| crystal | space group | system | functional | remark | result | measured |
|---|---|---|---|---|---|---|
| In6GaP5As2 | I4mm | +0.8% biaxial strain in the (001) plane | r²SCAN | - | strain normal to the (001) plane -1.519 % | - |
| MgZrO3 | P4mm | - | GGA-PBEsol | doubtful | hole mass (harmonic mean over directions) 1.525 m_e | - |
| WNbSi4 | P4/mmm | - | MACE-MPA-0 (machine-learned potential) | without LO-TO splitting | highest zone-center phonon frequency 390 cm-1 | - |
| PSe | P3̄m1, no. 164 | +0.75% strain applied along the [112̄0] axis | DFT-LDA | - | volume 19.0 Å³/atom | - |
| K₂AgCoF₆ | Fm3̄m, no. 225 | - | GGA-PBEsol | - | formation energy -2.03 eV/atom | - |
| CdZnS₂ | P4̄m2, no. 115 | -1% strain applied along the [110] axis | DFT-LDA | - | mean transverse strain 0.405 % | - |
| MnNbI6 | P-31m | - | DFT-LDA | doubtful: it includes the strain energy of another functional's geometry | formation energy -0.74 eV/atom | - |
| Ga₄Al₄N₇As | Pm, no. 6 | -0.8% strain applied along the [100] axis | PET-OMat-S (machine-learned potential) | - | volume 12.4 Å³/atom | - |
| Ta2O5 | Cmmm | -1% uniaxial strain along [010] | GGA-PBE | - | lowest optical phonon at the zone centre (negative if imaginary) -36.33 cm⁻¹; mean electronic relative permittivity 5.464; long-wavelength refractive index (mean over directions) 2.338 | unstrained Ta2O5 (phase not stated): electronic permittivity 4.84 (from refractive index squared), refractive index 2.28 (at 400 nm) |
| Fe₂CuSb | I4̄2m, no. 121 | - | GGA-PBE | - | lattice constant a 9.542 Å; lattice constant c 5.313 Å | - |
| Fe3Mn | R-3m | - | MEAM (force field) | - | elastic constant C44 66.73 GPa; Poisson's ratio (Hill average) 0.291; longitudinal speed of sound in a polycrystal 5.910 km/s; transverse speed of sound in a polycrystal 3.208 km/s; elastic Debye temperature 467.2 K | - |
| MgCuSe₂ | P4mm, no. 99 | - | DFT-LDA | - | volume 21.7 Å³/atom | - |